Compound; Space group; Case; Theory; Remark; Result
gas-phase reaction ZnMe(OEt) → ZnMe + OEt; -; -; ωB97M(2)//PBE0-D3(BJ); not checked against measurements; bond dissociation enthalpy at 298 K 371.4 kJ/mol
4H-SiC; P63mc; H on C's site, 4H polytype, quasi-cubic (k) C site, charge +1, H relaxed off the site, no free-carrier scattering, 1e20 defects/cm³, averaged over directions; r2SCAN + T-matrix and Boltzmann transport; this method missed its lab check on dopants that give free carriers; lattice thermal conductivity at 300 K (with only the defect's mass change) 410 W/(m K)
dried amorphous SiO2 substrate with exposed, strained silicon sites and 1.4 × 10¹⁴ free OH groups per cm²; -; "O atom (bonded to Ru; one of 3 alike) of intact adsorbed RuO4, coverage 0.69 per nm²"; r2SCAN on r2SCAN+rVV10 geometries; "one small patch, and a learned potential made the glass; the surface is metastable, as it has a lower form"; range of the initial-state O 1s shifts over the like atoms (highest less lowest) 0.15 eV
clean (0001) surface of ruthenium; -; "reaction HfCl4 → HfCl3* + Cl* at a full inhibitor layer of acetylacetone (enol) (bound by Hacac → C5H7O2* + ½ H2; 2.5 per nm²), 1.57 nm² cell, gas at 10 Pa"; transition-state theory on rev-vdW-DF2//r2SCAN+rVV10; "not checked against measurements; the inhibitors move aside, over an unknown barrier; the product can fall back, so it assumes a further step that takes 1 s; with estimated vibrations"; "log10 of the net rate per site in s⁻¹, ignoring competing reactions (150 °C) -1.9; log10 of the net rate per site in s⁻¹, ignoring competing reactions (250 °C) -4.1; log10 of the net rate per site in s⁻¹, ignoring competing reactions (350 °C) -5.5"
a 6-atom Ti cluster on Si(111), with one CH3 on each top Si atom; -; lowest form found, unreacted with the surface; PBEsol; "the same calculation in r2SCAN+rVV10 missed its lab check; may include a change of the surface itself; rests on an intact structure that is metastable against reacting with the surface"; "energy per atom relative to the bulk metal 2.40 eV; binding energy per atom against free atoms (positive if bound) 3.42 eV; energy to split into adsorbed clusters of 4 and 2 atoms 2.81 eV; energy to split into adsorbed clusters of 3 and 3 atoms 5.27 eV"
the gas-phase reaction InH3(PH3) → InH3 + PH3; -; -; PBE0-D3(BJ); this method missed its lab check; "bond dissociation enthalpy at 298 K 44.5 kJ/mol; reaction entropy at 298 K and 1 bar 115 J/(mol K)"
[Ni(C5H7NO4)(H2O)3]⁰(aq); -; "octahedral, triplet, ligand bound by 1 amine N and 2 carboxyl O; ligand, in any protonation state: L-glutamate"; ωB97M-V/SMD//B3LYP-D4 with 12 explicit outer waters; -; total intrinsic atomic orbital charge on the outer waters -0.15 e
monoclinic HfO2; -; fluorine–vacancy complex (F_O–V_O), charge -2, spin 1/2, on the O site with 4 Hf at a mean 2.20 Å and the O site with 3 Hf at a mean 2.08 Å, about C1 symmetry, nucleus: F with 3 Hf at 2.11 to 2.25 Å, part of the defect, 3.77 Å from the atom with the most spin; PBEsol on HSE06 geometries; in a test radical the isotropic part was over 25% off the all-electron value; "isotropic ¹⁹F hyperfine coupling a 5.38 MHz; axial ¹⁹F hyperfine coupling b (A∥ = a + 2b) -0.97 MHz"